Calculated properties

With r²SCAN, we obtain for monoclinic C16 Pd1 Si15 (space group Cm, monoclinic) a net magnetic moment of 0.00 μB per atom.

Calculations on monoclinic Ba3 Bi2 O16 P4 (space group C2/c, monoclinic) with HSE06 yield a net magnetic moment of 0.00 μB per atom.